Calculated properties

Q: What does transition-state theory on optB88-vdW//r2SCAN+rVV10 give for the reaction C4H12NSi* + H2 → C4H13NSi + H* at a full inhibitor layer of bis(dimethylamino)dimethylsilane (bound by SiMe2(NMe2)2 + H* → SiC4H12N* + C2H7N; 0.7 per nm²) on methylated amorphous SiO$_{2}$ as a model for SiOCH, with 2.8 Si–CH$_{3}$ nm⁻² and 1.4 OH nm⁻² (1.45 nm² cell, gas at 10 Pa) (remark: r2SCAN+rVV10 missed its lab check on layers' densities and losses; one patch of a glass that a learned potential made; the slab may have a lower form)?
A: The log10 of the net rate per site in s⁻¹, ignoring competing reactions (150 °C) is -28.0, the log10 of the net rate per site in s⁻¹, ignoring competing reactions (250 °C) is -22.2, the log10 of the net rate per site in s⁻¹, ignoring competing reactions (350 °C) is -18.3 and the log10 of the net rate per site in s⁻¹, ignoring competing reactions (450 °C) is -15.4.

Q: What does transition-state theory on optB88-vdW//r2SCAN+rVV10 give for the reaction HfCp(NMe2)3 → C11H22HfN3* + H* (by C-H scission; HfCp(NMe2)3 = (cyclopentadienyl)tris(dimethylamido)hafnium) at a full inhibitor layer of butanoic acid (bound by nPrCOOH → C4H7O* + O* + ½ H2; 4.0 per nm²), less one molecule per cell, on W(110) (clean surface) (1.48 nm² cell, gas at 10 Pa) (remark: not checked against measurements; assumes that the H is carried off; with estimated vibrations)?
A: The log10 of the net rate per site in s⁻¹, ignoring competing reactions (150 °C) is 3.3, the log10 of the net rate per site in s⁻¹, ignoring competing reactions (250 °C) is 1.6 and the log10 of the net rate per site in s⁻¹, ignoring competing reactions (350 °C) is 0.2.

Task: estimate the transition-state theory on HSE06-D3(BJ)//r2SCAN+rVV10 result for the reaction O-[C4H12NSi]* + HfCp2Me2 → O-Hf(C5H5)2Me* + [C4H12NSi]Me (HfCp2Me2 = bis(cyclopentadienyl)dimethylhafnium) at a full inhibitor layer of bis(dimethylamino)dimethylsilane (bound by SiMe2(NMe2)2 + H* → SiC4H12N* + C2H7N; 1.7 per nm²), less one molecule per cell, on OH-terminated amorphous HfO$_{2}$ (6.7 OH nm⁻²) (1.19 nm² cell, gas at 10 Pa) (remark: not checked against measurements; an unconfirmed saddle; one patch of a glass that a learned potential made; other bonds change too; with estimated vibrations).
Answer: log10 of the net rate per site in s⁻¹, ignoring competing reactions (150 °C) -24.3, log10 of the net rate per site in s⁻¹, ignoring competing reactions (250 °C) -18.5 and log10 of the net rate per site in s⁻¹, ignoring competing reactions (350 °C) -16.0

Task: estimate the transition-state theory on r2SCAN+rVV10 result for the reaction O-H* + MoOF4 → O-MoOF3* + HF on β-Si$_{3}$N$_{4}$(0001) with 6.0 × 10¹⁴ cm⁻² OH and 6.0 × 10¹⁴ cm⁻² NH (1.50 nm² cell, gas at 10 Pa) (remark: this method missed its lab check on sticking probabilities; from a constrained structure, not a true saddle; includes a surface proton's move; the slab has a lower form; with estimated vibrations).
Answer: log10 of the net rate per site in s⁻¹, ignoring competing reactions (150 °C) -0.9, log10 of the net rate per site in s⁻¹, ignoring competing reactions (250 °C) -0.5, log10 of the net rate per site in s⁻¹, ignoring competing reactions (350 °C) -0.4 and log10 of the net rate per site in s⁻¹, ignoring competing reactions (450 °C) -0.3

Q: What does transition-state theory on optB88-vdW//r2SCAN+rVV10 give for the reaction HfI4 → HfI3* + I* at a full inhibitor layer of butanal (bound by butanal → C4H7O* + ½ H2; 3.8 per nm²) on Ru(0001) (clean surface) (1.57 nm² cell, gas at 10 Pa) (remark: not checked against measurements; from a constrained structure, not a true saddle; the inhibitors move aside, over an unknown barrier; the rate leaves out the wait in a deeper state, so may be far too fast; the top may be a constrained point on the way into the layer; with estimated vibrations)?
A: The log10 of the net rate per site in s⁻¹, ignoring competing reactions (150 °C) is 3.0, the log10 of the net rate per site in s⁻¹, ignoring competing reactions (250 °C) is 2.1 and the log10 of the net rate per site in s⁻¹, ignoring competing reactions (350 °C) is 1.4.

Q: What does transition-state theory on optB88-vdW//r2SCAN+rVV10 give for the reaction Hf(NEtMe)4 → Hf(NEtMe)3* + NEtMe* (Hf(NEtMe)4 = tetrakis(ethylmethylamido)hafnium) on bare a-Al$_{2}$O$_{3}$ (1.11 nm² cell, gas at 10 Pa) (remark: r2SCAN+rVV10 missed its lab check on sticking probabilities; an unconfirmed saddle; crowded by its periodic images; includes a rearrangement of the surface; one patch of a glass that a learned potential made; the product can fall back, so it assumes a further step that takes 1 s; with estimated vibrations)?
A: The log10 of the net rate per site in s⁻¹, ignoring competing reactions (150 °C) is -11.4, the log10 of the net rate per site in s⁻¹, ignoring competing reactions (250 °C) is -9.0, the log10 of the net rate per site in s⁻¹, ignoring competing reactions (350 °C) is -7.3 and the log10 of the net rate per site in s⁻¹, ignoring competing reactions (450 °C) is -6.1.